Simulation summary

Crystal & Space group & System & Functional & Cell volume per atom [Å³ per atom] \\
\hline
ScTiPd$_{6}$ & P4/mmm, tetragonal & -2% biaxial strain in the (001) plane & OFR2 & 14.7 \\